According to r2SCAN meta-GGA, Ti_Ta in Ta-Nb-Ru compound TaNb₂Ru₅ (space group Pbam) (sublattice concentration 1/4) has a substitution energy of -0.5 eV.
At the r²SCAN+SOC level, Ti_La in anti-ThCr2Si2-type La₂BiO₂ (sublattice concentration 1/10) shows a density of states within about 0.4 eV of the Fermi level of 0.238 states/eV per atom.
At the r2SCAN meta-GGA level, CuBO2 (space group I-42d) shows a lattice constant a of 4.326 Å and a lattice constant c of 6.856 Å.
According to r2SCAN meta-GGA, S_O (next to 3 Ni) in nickel zinc oxide Ni₃Zn₂O₈ (space group C2/m) (x_S = 6.25%) has a lattice constant a of 9.325 Å, a lattice constant b of 5.717 Å, a lattice constant c of 4.998 Å, a mean distance from the doped site to its 3 nearest neighbours of 2.000 Å and a change in volume per atom of 2.874 %.
According to DFT (PBEsol), a slab model of the (001) surface of Au-Cu compound Au₂Cu₃ (≈15 Å thick, Au → Li substitution at the outermost Au sites) (remark: doubtful) has a density of states within about 0.2 eV of the Fermi level of 0.380 states/eV per atom.
At the r²SCAN+D3(BJ) level, neutral V_Rb in CsRbK₂OI₂ (space group I4mm) (35-atom supercell) shows a net spin moment of the cell of 1 μB and a largest spin moment on one atom of 0.516 μB.
At the r2SCAN meta-GGA level, Sb_Te in cesium rubidium mercury telluride CsRbHgTe (space group F4̄3m) (sublattice concentration 1/8) (remark: doubtful: differences from other cells or methods may come from unequal k-meshes, smearings or other settings) shows a largest spin moment on one atom of 0.706 μB.
According to DFT-LDA, a neutral Ni-on-As antisite in Rb2NiAs2 (space group Cmcm) (30-atom cell) has a net spin moment of the cell of 0.994 μB and a largest spin moment on one atom of 0.309 μB.